Crystal & Case & Functional & Remark & Result \\
\hline
gas-phase reaction HfI4 + Si(OH)(OSiH3)3 → Hf(OH)I3 + SiI(OSiH3)3 & second reactant: a molecular model of a lone silanol; surface modeled: silica & ωB97M-V//ωB97X-D3(BJ) & not checked against measurements & reaction enthalpy at 298 K 23.4 kJ/mol; Gibbs energy of reaction at 100 °C and 1 bar 18.3 kJ/mol; Gibbs energy of reaction at 200 °C and 1 bar 16.1 kJ/mol; Gibbs energy of reaction at 300 °C and 1 bar 13.7 kJ/mol; Gibbs energy of reaction at 400 °C and 1 bar 11.2 kJ/mol \\
addition channel of the gas-phase MoOCl$_{3}$ + SiH$_{4}$ reaction leading to Mo(SiH$_{3}$)(OH)Cl$_{3}$ & - & r2SCAN-D4//ωB97X-D3(BJ) & not checked against measurements & reaction enthalpy at 298 K 60.0 kJ/mol \\
gas-phase reaction Ti(OMe)4 + HF → TiF(OMe)3 + MeOH & - & PBE0-D3(BJ) & not checked against measurements & reaction enthalpy at 298 K -46.1 kJ/mol; reaction entropy at 298 K and 1 bar 15 J/(mol K) \\
gas-phase reaction of MoBr$_{4}$ with SiH$_{4}$ giving the oxidative-addition product MoH(SiH$_{3}$)Br$_{4}$ & - & PBE0-D3(BJ)//ωB97X-D3(BJ) & the same calculation in ωB97M-V missed its lab check on transition metals' reaction enthalpies; a species has a lower, rearranged form & reaction enthalpy at 298 K 110.7 kJ/mol \\
gas-phase reaction Hf(NHEt)(NMe2)3 → HfH(NMe2)3 + HN=CHMe & - & r2SCAN-D4//PBE0-D3(BJ) & not checked against measurements & reaction enthalpy at 298 K 183.4 kJ/mol \\
gas-phase silylation reaction SiHCl$_{3}$ + Si$_{2}$Cl$_{6}$ → SiHCl$_{2}$SiCl$_{3}$ + SiCl$_{4}$ & - & ωB97M-V//ωB97X-D3(BJ) & not checked against measurements & reaction enthalpy at 298 K 7.8 kJ/mol; Gibbs energy of reaction at 100 °C and 1 bar 5.9 kJ/mol; Gibbs energy of reaction at 200 °C and 1 bar 5.3 kJ/mol; Gibbs energy of reaction at 300 °C and 1 bar 4.7 kJ/mol; Gibbs energy of reaction at 400 °C and 1 bar 4.0 kJ/mol \\
gas-phase reaction MoO3 → MoO2 + O & - & r2SCAN-D4//PBE0-D3(BJ) & not checked against measurements & reaction enthalpy at 298 K 593.5 kJ/mol \\
gas-phase reaction Al(CH3CH(CH2)CH3)2Br → AlH(CH3CH(CH2)CH3)Br + CH3C(CH2)CH3 & - & optB88-vdW//PBE0-D3(BJ) & the same calculation in ωB97M-V missed its lab check & reaction enthalpy at 298 K 98.5 kJ/mol \\
gas-phase reaction In(nPr)3 → InH(nPr)2 + propene & - & ωB97M(2)//PBE0-D3(BJ) & not checked against measurements & reaction enthalpy at 298 K 93.7 kJ/mol \\
the gas-phase reaction MoOF4 + SiF(OH)(OSiH3)2 → MoO(OSiF(OSiH3)2)F3 + HF & second reactant: a molecular model of a silanol beside a fluoride; surface modeled: silica & PW6B95-D3(BJ)//ωB97X-D3(BJ) & not checked against measurements; the new group bends back onto the metal, which a surface may not allow & reaction enthalpy at 298 K -13.4 kJ/mol \\
the gas-phase abstraction RhCl(PF3)2 + SiH3 → Rh(PF3)2 + SiH3Cl & - & ωB97M-V//ωB97X-D3(BJ) & this method missed its lab check on transition metals' reaction enthalpies & reaction enthalpy at 298 K -108.9 kJ/mol; Gibbs energy of reaction at 100 °C and 1 bar -112.9 kJ/mol; Gibbs energy of reaction at 200 °C and 1 bar -114.3 kJ/mol; Gibbs energy of reaction at 300 °C and 1 bar -115.7 kJ/mol; Gibbs energy of reaction at 400 °C and 1 bar -117.2 kJ/mol \\
gas-phase reaction MoO2Br2 + cyclo[CH2SiH2CH2SiH2] → MoO2(CH2SiH2CH2SiH2Br)Br & second reactant: a molecular model of a carbosilane ring of two Si; surface modeled: a low-k organosilicate & r2SCAN-D4//ωB97X-D3(BJ) & not checked against measurements; the new group bends back onto the metal, which a surface may not allow & reaction enthalpy at 298 K -61.6 kJ/mol \\
CH$_{3}$OH oxidative addition at the rhodium center of Rh(acac)(CO) yielding RhH(CH$_{3}$O)(acac)(CO) in the gas phase & acac: acetylacetonate & r2SCAN-D4//ωB97X-D3(BJ) & the same calculation in ωB97M-V missed its lab check on transition metals' reaction enthalpies; a species has a lower, rearranged form & reaction enthalpy at 298 K -62.8 kJ/mol \\
gas-phase reaction ZrCp(NMe2)3 + H2O → ZrCp(NMe2)2(OH) + HNMe2 & - & CCSD(T)//PBE0-D3(BJ) & not checked against measurements & reaction enthalpy at 298 K -53.9 kJ/mol \\
gas-phase reaction Al(CH3)3 + Si(OH)3(Si(OH)3) → Al(Si(OH)3)(CH3)2 + Si(OH)3(CH3) & second reactant: a molecular model of an oxygen vacancy, which is an Si-Si bond; surface modeled: silica & r2SCAN-D4//ωB97X-D3(BJ) & not checked against measurements; the pair has a much lower bound form, so the molecule may stay on the site instead & reaction enthalpy at 298 K -4.9 kJ/mol \\
gas-phase insertion reaction of SiCl$_{2}$ with ZrF$_{4}$ giving Zr(SiCl$_{2}$F)F$_{3}$ & - & PBE0-D3(BJ)//ωB97X-D3(BJ) & the same calculation in ωB97M-V missed its lab check on transition metals' reaction enthalpies & reaction enthalpy at 298 K -66.8 kJ/mol \\
gas-phase reaction Pb(OMe)2 → PbH(OMe) + HCHO & - & r2SCAN-D4//PBE0-D3(BJ) & not checked against measurements & reaction enthalpy at 298 K 158.0 kJ/mol \\
gas-phase ligand exchange Al(CH3CH(CH3)O)(CH3)2 + Si2H6 → AlH(CH3CH(CH3)O)(CH3) + CH3SiH2SiH3 & - & ωB97M-V//ωB97X-D3(BJ) & not checked against measurements & reaction enthalpy at 298 K 5.5 kJ/mol; Gibbs energy of reaction at 100 °C and 1 bar 5.7 kJ/mol; Gibbs energy of reaction at 200 °C and 1 bar 5.5 kJ/mol; Gibbs energy of reaction at 300 °C and 1 bar 5.3 kJ/mol; Gibbs energy of reaction at 400 °C and 1 bar 5.1 kJ/mol \\
gas-phase reaction Hf(N(CH3)2)4 + cyclo[NHSiH2NHSiH2] → Hf(NHSiH2NHSiH2N(CH3)2)(N(CH3)2)3 & second reactant: a molecular model of a silazane ring of two Si; surface modeled: silicon nitride & r2SCAN-D4//ωB97X-D3(BJ) & not checked against measurements; the new group bends back onto the metal, which a surface may not allow; a structure keeps a stray imaginary mode; the bond is only partly broken in the product & reaction enthalpy at 298 K -132.1 kJ/mol \\
gas-phase reaction WOCl3 → WCl3 + O & - & ωB97M(2)//PBE0-D3(BJ) & not checked against measurements & reaction enthalpy at 298 K 691.4 kJ/mol \\
addition channel of the gas-phase RuO$_{4}$ + BH$_{3}$ reaction leading to RuH(O)$_{3}$(BH$_{2}$O) & - & ωB97M-V//ωB97X-D3(BJ) & not checked against measurements; a species has a lower, rearranged form & reaction enthalpy at 298 K -86.0 kJ/mol; Gibbs energy of reaction at 100 °C and 1 bar -40.5 kJ/mol; Gibbs energy of reaction at 200 °C and 1 bar -28.1 kJ/mol; Gibbs energy of reaction at 300 °C and 1 bar -15.8 kJ/mol; Gibbs energy of reaction at 400 °C and 1 bar -3.6 kJ/mol \\
gas-phase reaction GeH3(OEt) → GeH2 + EtOH & - & PBE0-D3(BJ) & not checked against measurements & reaction enthalpy at 298 K 174.2 kJ/mol; reaction entropy at 298 K and 1 bar 155 J/(mol K) \\
gas-phase reaction MoO2(tBu-amd)2 + H2 → MoO2H(tBu-amd) + HtBu-amd & tBu-amd: N,N'-di-tert-butylacetamidinato & r2SCAN-D4//PBE0-D3(BJ) & not checked against measurements & reaction enthalpy at 298 K 42.8 kJ/mol \\
gas-phase reaction MoHBr3 → MoBr2 + HBr & - & r2SCAN-D4//PBE0-D3(BJ) & not checked against measurements & reaction enthalpy at 298 K 217.9 kJ/mol \\